Simulation summary

Q: What does r2SCAN+rVV10 give for orthorhombic TlBr2Cl [#52]?
A: The formation energy is -0.69 eV per atom.

Q: What does r²SCAN give for orthorhombic Zr [#72]?
A: The formation energy is 0.02 eV per atom.

Task: estimate the r2SCAN+U+rVV10 result for triclinic MgCoCl4·8H2O [#2].
Answer: formation energy -1.23 eV per atom

Q: What does r2SCAN+rVV10 give for rhombohedral Tl4Nd3TmS8 [#166]?
A: The formation energy is -1.69 eV per atom.

Q: What does r2SCAN+rVV10 give for Sr11Sb10 [I4/mmm]?
A: The formation energy is -1.19 eV per atom.

Task: estimate the r2SCAN+rVV10 result for PaPuCl5 [P21/m].
Answer: formation energy -2.25 eV per atom

Q: What does r2SCAN+rVV10 give for hexagonal Dy6FeSb2 [#189]?
A: The formation energy is -0.65 eV per atom.

Q: What does r2SCAN+rVV10 give for monoclinic La4GeAsS2 [#10]?
A: The formation energy is -1.96 eV per atom.

Task: estimate the r2SCAN+U result for tetragonal Na2UNbO6 [#99].
Answer: formation energy -2.92 eV per atom

Q: What does r²SCAN give for ScNi2In2 [P-3m1]?
A: The formation energy is -0.41 eV per atom.

Q: What does r2SCAN+rVV10 give for monoclinic RbLiHgBr4 [#11]?
A: The formation energy is -1.28 eV per atom.

Task: estimate the r²SCAN result for orthorhombic Ca2Al2Sn2O9 [#60].
Answer: formation energy -2.79 eV per atom